Crystal	Space group	System	Method	Remark	Result
MgSi₂	R-3m	-0.8% [0001] uniaxial strain	DFT-PBE	-	density of electronic states g(E) within roughly 0.2 eV on either side of the Fermi level 0.265 states/eV per atom; mean Fermi speed 7.982 10⁵ m/s
La2Al3In	Pmm2	-	DFT-PBE	-	density of electronic states g(E) within roughly 0.2 eV on either side of the Fermi level 0.537 states/eV per atom
Ti₂IrCo₂Al	Amm2	biaxially strained by +1.5% in the (100) plane	DFT-r2SCAN	-	density of electronic states g(E) within roughly 0.2 eV on either side of the Fermi level 0.640 states/eV per atom
WAl₂	P6₂22	at the lattice parameters of WSi₂	DFT-PBEsol	-	density of electronic states g(E) within roughly 0.2 eV on either side of the Fermi level 0.602 states/eV per atom; single-crystal elastic constant C11 461.9 GPa; single-crystal elastic constant C12 205.3 GPa; single-crystal elastic constant C13 137.6 GPa; single-crystal elastic constant C33 562.4 GPa; single-crystal elastic constant C44 -139.9 GPa
lanthanum digermanide (LaGe₂)	P-3m1	-	DFT-PBE	-	density of electronic states g(E) within roughly 0.2 eV on either side of the Fermi level 0.623 states/eV per atom; mean Fermi speed 5.614 10⁵ m/s
WAl	Imma	-	DFT-PBEsol	-	density of electronic states g(E) within roughly 0.2 eV on either side of the Fermi level 0.564 states/eV per atom
PdZn₃	P-6m2	at the lattice parameters of PdAg₃	DFT (LDA)	doubtful	density of electronic states g(E) within roughly 0.2 eV on either side of the Fermi level 0.410 states/eV per atom; mean Fermi speed 6.753 10⁵ m/s
NbSnS₄	P3m1	at the lattice parameters of TiSnS₄	WC	-	density of electronic states g(E) within roughly 0.2 eV on either side of the Fermi level 0.397 states/eV per atom